- Ti10NiSnSb4 [I422]: DFT (r2SCAN) R(450 nm) 43 %, R(550 nm) 43 %, R(633 nm) 47 %, R(650 nm) 49 %
- Cs2CaF4 [#139]: r²SCAN shifted to the HSE06 gap photon energy at which the direct absorption coefficient reaches 1 μm⁻¹ 8.37 eV, computed absorption threshold measured from the band-gap energy 0.18 eV, photon energy at which the direct absorption coefficient reaches 10 μm⁻¹ 9.15 eV, absorption coefficient at 589 nm from direct transitions 0.00 per μm, ideal PCE at 0.5 μm absorber thickness (direct transitions only) 0.0 %
- Nb3Ni2Pt3 [#71]: DFT (r2SCAN) resistivity × MFP, worst axis 16.0 ×10⁻¹⁶ Ω m²
- Rb2Na2ThTe4 [#12]: hybrid DFT (HSE06) computed smallest direct band-gap energy Eg,dir 2.09 eV, computed SOC-corrected band gap 1.93 eV, computed lowest direct bandgap including spin-orbit interaction 1.93 eV
- ZrTaIr2 [#38]: DFT (r2SCAN) imaginary part of the interband dielectric function at 0.5 eV 29, imaginary part of the interband dielectric function at 0.75 eV 35, imaginary part of the interband dielectric function at 1 eV 33, imaginary part of the interband dielectric function at 1.25 eV 28, imaginary part of the interband dielectric function at 1.5 eV 25, imaginary part of the interband dielectric function at 2 eV 22
- V2WIr5 [Pbam]: DFT (r2SCAN) absorption cross section per unit volume of a small sphere in water from 400 to 700 nm 7.8 μm²/μm³, absorption cross section per unit volume of a small sphere in water from 700 to 1350 nm 2.6 μm²/μm³
- HgGaCl3 [#4]: r²SCAN + SOC valence-band spin splitting 9 meV, magnitude of the conduction-band spin splitting 0.00 meV, k-linear conduction-band spin-splitting coefficient 0.07 eV Å
- CaScH5 [#15]: DFT (r2SCAN) mean Ca Bader volume 13.1 Å³, mean Sc Bader volume 10.0 Å³, mean H Bader volume 9.4 Å³
- CuMg14NiO16 [#123]: r²SCAN+U ∂Eg/∂p -6.5 meV/GPa, computed volumetric deformation potential of the energy gap 1.10 eV, d ln μ/d ln V of the magnetic moment μ 0.07, modulus of hydrostatic compression 170 GPa
- Y5Ge3 [#193]: DFT (r2SCAN) DOS(EF) 0.49 per eV per atom
- BaLa4Se5 [#12]: r²SCAN+rVV10 ε′(633 nm) 0.56, imaginary part of the relative permittivity at 633 nm 2.8
- SrMg2Ga4 [#71]: DFT (r2SCAN) C44 9.5 GPa, C55 29.3 GPa, C66 26.7 GPa
- AuSc5Se4 [#87]: DFT (r2SCAN) EFG Vzz (Se) -2.13 ×10²¹ V/m², asymmetry parameter η of the Se EFG tensor 0.38
- Bi2CuTiO6 [#14]: r²SCAN shifted to the HSE06 gap photon energy at which the direct absorption coefficient reaches 1 μm⁻¹ 3.05 eV, computed absorption threshold measured from the band-gap energy 0.12 eV, photon energy at which the direct absorption coefficient reaches 10 μm⁻¹ 3.24 eV, absorption coefficient at 589 nm from direct transitions 0.00 per μm, ideal PCE at 0.5 μm absorber thickness (direct transitions only) 3.9 %
- SrCa2Pd9 [#166]: DFT (r2SCAN) DOS(EF) 0.75 per eV per atom
- Cs3Ru2Cl9 [#194]: r²SCAN+rVV10 C11 31.4 GPa, C12 11.7 GPa, C13 8.3 GPa, C33 33.8 GPa, C44 9.1 GPa